{"compound": "monoclinic HfO2", "space_group": "P21/c", "system": "Ba on Hf's site next to Ba on Hf's site, charge 0, on the O site with 3 Hf at 2.04 to 2.14 Å", "method": "r2SCAN meta-GGA", "remark": "such values missed their lab check, which had only other elements; the frozen core may make Hf's shifts 10 to 20% too large", "ΔEB(Hf 4f) relative to the perfect crystal (initial state, mean of 2 atoms 3.7 Å from the defect centre) [eV]": 0.04, "ΔEB(Hf 4f) relative to the perfect crystal (initial state, mean of 2 atoms 4.0 Å from the defect centre) [eV]": -0.07}